- bare Cu(111) vs. methylated amorphous SiO₂ standing in for SiOCH, σ(Si-CH₃) = 2.8 nm⁻², σ(OH) = 1.4 nm⁻², initial uptake of TiBr4 with no inhibitor, P_prec = 10 Pa: transition-state theory on r2SCAN+rVV10 (no better than guessing on published processes) (remark: this method missed its lab check on sticking probabilities; first steps on ideal surfaces, not a film's selectivity; one patch of a glass that a learned potential made; the slab may have a lower form; this approach missed its lab check on selectivity; uptake on Cu(111) is rough) log10 of the uptake rate on Cu(111) over that on SiOCH (250 °C) 4.0